Calculated properties

Q: What does DFT (r2SCAN) give for a Ga atom (bonded to 4 O; 2.31 Å from the defect) at interstitial H (charge -1; as a hydroxyl; nearest metals Ga at 2.3 Å, Zn at 2.4 Å, In at 2.9 Å, Zn at 3.1 Å and In at 3.3 Å) in amorphous mixed oxide of indium, gallium and zinc in the atomic proportions 2:1:2 (remark: not checked against measurements; a learned potential made the glass; the structure isn't a minimum in HSE06; metals trap two of the electrons, and in HSE06 such forms are almost never as stable as charge +1; includes a lasting rearrangement of the glass; without the cell's charged background, about 0.2 eV higher per unit of positive charge; with the core hole its sign may differ)?
A: The initial-state Ga 1s binding-energy shift (relative to its element's mean in the defect-free film) is -0.33 eV and the initial-state Ga 1s binding-energy shift (relative to the same atom without the defect) is 0.21 eV.

Task: estimate the DFT (r2SCAN) result for a Ga atom (bonded to 5 O; 3.42 Å from the defect) at an O vacancy holding two H (charge 0; as two H on metals; the missing O was bonded to 2 In and 2 Ga; nearest metals Ga at 2.2 Å, Ga at 2.2 Å, In at 2.3 Å, In at 2.8 Å and In at 3.4 Å) in amorphous oxide of In and Ga in the atomic ratio 1:1 (remark: not checked against measurements; a learned potential made the glass; with the core hole its sign may differ).
Answer: initial-state Ga 1s binding-energy shift (relative to its element's mean in the defect-free film) -0.14 eV and initial-state Ga 1s binding-energy shift (relative to the same atom without the defect) -0.03 eV